Calculated properties

formula & space group & method & result \\
\hline
TlBiMnF6 & P-31c, No. 163 & r2SCAN+U shifted to the HSE06 gap & index of refraction at 589 nm for light polarized perpendicular to the c-axis 1.68; refractive index along the c axis at 589 nm 1.64 \\
Fe2WAl & P4/mmm, No. 123 & r²SCAN & CIELAB lightness L* 76; a* value -1; b* value 2; CIE 1976 a,b chroma 2 \\
K3CaHg2F9 & P-3m1, No. 164 & r²SCAN & m_e* 0.58 m_0 \\
C14H13AgBF4N5 & P-1, No. 2 & r2SCAN+rVV10 & cell volume per atom 10.1 Å³/atom \\